## F-terminated Si(100)-(2×1) (one F per dimer atom), etch step (*Si)2(*SiF)SiF + HF(g) → (*Si)(*SiF)SiF2 + *SiH (HF breaking the Si-Si back bond; doped with P; P in place of a subsurface Si, two bonds from the site), 1.18 nm² supercell
r2SCAN+rVV10 results
remark: a state is metallic, and so sensitive to the k-mesh
μ_⊥(TS) − μ_⊥(initial surface) per cell, positive toward the vacuum: 0.02 e Å
q_Hirshfeld(reacting F, TS): -0.07 e
q_Hirshfeld(reacting H, TS): 0.08 e

## an O vacancy in amorphous In-Ga oxide (In:Ga = 1:1), 180-atom sample no. 3
DD-PBE0 + transition-state theory with r2SCAN prefactors results
remark: a learned potential made the glass; not checked against measurements; the highest saddle's energy is only estimated; corrected for the glass's own relaxation
log10 of the defect diffusion coefficient in cm²/s at 100 °C, with the Fermi level at the CBM and trapping at charge 0: -24.5
log10 of the defect diffusion coefficient in cm²/s at 200 °C, with the Fermi level at the CBM and trapping at charge 0: -19.7
log10 of the defect diffusion coefficient in cm²/s at 300 °C, with the Fermi level at the CBM and trapping at charge 0: -16.6

## amorphous indium gallium zinc oxide with an atomic ratio of In:Ga:Zn = 5:1:6, In atom (neighbours O at 2.13, 2.15, 2.15, 2.22, 2.24 and 2.26 Å; nearest metal Zn at 2.97 Å; 4.42 Å from the defect) at interstitial H (charge 0; as H on metal; nearest metals Zn at 1.7 Å, In at 2.3 Å, In at 2.5 Å, In at 3.1 Å and Zn at 3.2 Å)
r²SCAN results
remark: a learned potential made the glass; the structure isn't a minimum in HSE06; this form is never the stable one in HSE06
l = 0 component of the spin population in the atom's PAW augmentation sphere: -0.001 electrons
p component of the local spin magnetization in the PAW sphere: 0.000 electrons
d-projected spin population within the atomic PAW sphere: 0.001 electrons

## Ti(CH₃NCH₂)* on Si-terminated TiSi(210) (cell axes b < c < a)
RPBE//rev-vdW-DF2 results
remark: the same calculation in rev-vdW-DF2 missed its lab check
E_f (vs. Ti(s), CH₄(g), NH₃(g), H₂(g)): 2.82 eV

## Ru + Sn system (two neutral atoms in free space), lowest-lying state found, central collision (b = 0), energy in the centre-of-mass frame
scalar-relativistic Hartree-Fock results
remark: not checked against measurements
r_min at 3000 eV: 0.509 angstrom

## initially bare amorphous-phase InGaZnO₄ with 6.0 × 10¹⁴ S atoms/cm² incorporated in place of O, surface unit cell of 1.16 nm²
rev-vdW-DF2//r2SCAN+rVV10 results
remark: a rebuilt layer, which a real surface needn't reach; one patch of a glass that a learned potential made
shift of the vacuum level from the unmodified surface, relative to the potential deep in the slab: -0.16 eV

## wurtzite GaN (P63mc), Tc on Ga's site, net spin 1 μB at charge +1 and 0 μB at charge 0
HISS results
total mass-weighted distortion ΔQ (+1/0): 1.04 amu^½ Å
max. atomic displacement, +1/0: 0.07 angstrom

## F_ad on free-standing ML 2H-MoTe₂
r2SCAN+rVV10 + spin-orbit coupling results
remark: such values missed their lab check
E(+1/0) - E_VBM: 0.15 eV
E_CBM - E(+1/0): 0.89 eV
CTL (+1/0) w.r.t. vacuum: -4.79 eV
E(0/-1) - E_VBM: 0.37 eV
E_CBM - E(0/-1): 0.67 eV
CTL (0/-1) w.r.t. vacuum: -4.58 eV

## non-crystalline SiO₂ with 4.1 surface OH groups per square nanometer, pentakis(dimethylamido)tantalum adsorbed on a full inhibitor layer of bis(dimethylamino)dimethylsilane (bound by SiMe2(NMe2)2 + H* → SiC4H12N* + C2H7N; 2.1 per nm²), less one molecule per cell,, 1.45 nm² surface unit cell
transition-state theory on ωB97M-V//r2SCAN+rVV10 results
remark: not checked against measurements; one patch of a glass that a learned potential made; the reference layer relaxed to a lower form; the slab has a lower form; with estimated vibrations
Arrhenius activation energy for molecular desorption (250 °C): 0.85 eV
log10 k_des (k_des in s⁻¹) for desorption of the intact molecule at 150 °C: 9.5
log10 k_des (k_des in s⁻¹) for desorption of the intact molecule at 250 °C: 11.4
log10 k_des (k_des in s⁻¹) for desorption of the intact molecule at 350 °C: 12.7

## aluminum solute at the Σ7 CSL symmetric tilt boundary (321)[1̄11] in fcc rhodium, segregation site: most compressed Rh, boundary area per solute atom = 0.81 nm²
r²SCAN results
remark: this method missed its lab check
dopant or impurity segregation energy, bulk Rh substitutional site as zero (negative if trapped): 0.03 eV

## gaseous GeClBr3⁺, doublet, cation of: tribromochlorogermane
ωB97X-D3(BJ) results
min. Hirshfeld spin on one Br atom: -0.01
highest Hirshfeld spin population among the bromine atoms: 0.50

## heavily doped InGaZnO₄ (R3m) in which 1.4×10²¹ titanium atoms per cm³ replace 11.1% of the gallium atoms, crystalline, Ga and Zn in distinct layers, ordered neutral dopants, lattice constants fixed at pristine r2SCAN values, SOC neglected
TASK on r2SCAN geometries results
remark: not checked against measurements; dopant states pin the Fermi level, so the carrier count is an estimate
VBM shift upon doping, with host-core alignment: -0.072 eV
valence-band-edge spectral weight after doping: 97 %
atom-projected weight of Ti at the valence band edge E_V: 0.4 %
CBM shift upon doping, with host-core alignment: 0.045 eV
retained spectral weight at the conduction band minimum (CBM): 97 %
Ti contribution to the conduction band minimum: 0.7 %

## scandium-doped wurtzite GaN (50% of cation sites), (0001) thin film under +1% biaxial strain, one quasirandom Ga₂₄Sc₂₄N₄₈ supercell, monodomain state
LDA results
remark: not checked against measurements
piezoelectric tensor element e33: 3.62 C/m²
piezoelectric tensor element e31: -0.70 C/m²
piezoelectric tensor element e15: -0.16 C/m²
effective piezoelectric stress coefficient e31,f of a clamped film: -4.56 C/m²

## clean Ru(0001) surface, reaction Hf(NMe2)4 → Hf(NMe2)3* + NMe2* (Hf(NMe2)4 = tetrakis(dimethylamido)hafnium), 1.01 nm² periodic slab, gas held at 10 Pa
transition-state theory on optB88-vdW//r2SCAN+rVV10 results
remark: r2SCAN+rVV10 missed its lab check on sticking probabilities; crowded by its periodic images; with estimated vibrations
log k (base 10, k in s⁻¹) for the surface reaction from the adsorbed state at 250 °C: 7.4

## the aqueous cleavage of the Si-N bond of SiF3-NHSiH3 (a cluster model of silicon nitride) by HF2⁻, 3 further explicit waters, etchant at 1 mol/L, associative path
LC-ωPBE-D3(BJ)/SMD//B3LYP-D4 results
remark: this method missed its lab check
G(reactant complex) − G(separated reactants) at 25 °C: 24.8 kJ/mol
relative free energy ΔG of the adduct IM1 at 25 °C (separated reactants taken as zero): -17.2 kJ/mol
relative Gibbs energy of the adduct INT2 (25 °C, separated reactants as zero): -5.4 kJ/mol
free energy of the Si–O bond-forming transition state TS3 relative to the isolated reactants at 25 °C: 1.3 kJ/mol
ΔG(INT3, adduct) vs. separated reactants at 25 °C: -52.2 kJ/mol
free energy of the fourth transition state (Si–N bond breaking with hydrogen transfer) with respect to the isolated reactants at 25 °C: -23.0 kJ/mol

## substrate-free Hf₀.₅Zr₀.₅O₂ film 6 cation layers thick, cut parallel to the (100) plane of the monoclinic P21/c crystal, alternating Hf and Zr planes, in-plane lattice parameters relaxed, as-cut areas used, clean surfaces
r2SCAN+rVV10 results
remark: not checked against measurements; the k-mesh can miss a band edge
electron affinity from the bulk CBM, averaged over both surfaces: 3.58 eV